Calculated properties

Hf3AuC [Cmcm] was studied in r2SCAN, where its bulk modulus equals 169 GPa.